Calculated properties

| Compound | Case | Functional | Remark | Orientationally averaged static electronic polarizability [Å^3] |
|---|---|---|---|---|
| gaseous RuF3Cl | name: chlorotrifluororuthenium | ωB97M-V without VV10//ωB97X-D3(BJ) | not checked against measurements; a ground state's spin is unsure | 8.50 |